DFT results

At the TPSS level, Cl substituting for Se (next to 3 Hf) in Hf1 Se4 Sn1 in P$\bar{3}$m1 (1 in 16) (remark: doubtful) shows a net spin magnetization integrated over the cell of 0.333 μ_B and a largest local spin magnetic moment μ$_{spin}$ of 0.056 μ_B.

According to DFT (PBE), a (11$\bar{2}$0)-oriented film of Al2 Ca1 Si2 (about 8 Å thick, with Y for the outermost Ca) has a density of states within about 0.2 eV of the Fermi energy of 0.471 states/eV per atom.